First-principles data

A Zn atom (neighbours O at 1.92, 2.00 and 2.02 Å; H at 1.61 Å; nearest metal Zn at 2.88 Å; 1.61 Å from the defect) at interstitial H (charge -1; as H on metal; nearest metals Zn at 1.6 Å, Zn at 1.6 Å, In at 2.7 Å, Zn at 3.1 Å and Zn at 3.2 Å) in a-InGaZnO (In:Ga:Zn = 1:3:6) was studied in HSE06 on r2SCAN geometries (remark: such values missed their lab check; a learned potential made the glass; usually not the lowest form at this charge; includes a lasting rearrangement of the glass), where its ⁶⁷Zn NMR quadrupolar coupling parameter C_Q equals 11.1 MHz and its η (EFG) equals 0.88.
Within LAK on r2SCAN geometries, a Zn atom (bonded to 4 O; 3.48 Å from the defect) at an O vacancy holding one H (charge +1; as H on metal; the missing O was bonded to 3 In; nearest metals In at 2.0 Å, In at 2.1 Å, In at 2.3 Å, Zn at 3.1 Å and In at 3.1 Å) in amorphous InGaZnO4 (remark: such values missed their lab check; a learned potential made the glass) is found to have a ⁶⁷Zn NMR quadrupolar coupling parameter C_Q of 23.4 MHz.
A Zn atom (bonded to 4 O; 3.44 Å from the defect) at an O vacancy holding one H (charge -1; as H on metal; the missing O was bonded to 2 In and 2 Zn; nearest metals Zn at 1.8 Å, In at 2.0 Å, In at 2.3 Å, Zn at 2.4 Å and Zn at 3.3 Å) in amorphous indium zinc oxide with an atomic In:Zn ratio of 1:3 was studied in DFT (r2SCAN) (remark: such values missed their lab check; a learned potential made the glass; it may ionize in a larger cell; metals trap two of the electrons, and in HSE06 such forms are almost never as stable as charge +1), where its ⁶⁷Zn NMR quadrupolar coupling parameter C_Q equals -16.7 MHz and its η (EFG) equals 0.38.
Within LAK on r2SCAN geometries, a Zn atom (bonded to 4 O; 3.48 Å from the defect) (the higher in coupling of 2 such) at an O vacancy (charge 0; the missing O was bonded to 2 In and 1 Zn; nearest metals Zn at 1.7 Å, In at 1.9 Å, In at 2.1 Å, In at 3.3 Å and Zn at 3.5 Å) in a-InGaZnO (In:Ga:Zn = 2:1:3) (remark: such values missed their lab check; a learned potential made the glass; it may ionize in a larger cell) is found to have a ⁶⁷Zn NMR quadrupolar coupling parameter C_Q of 23.6 MHz.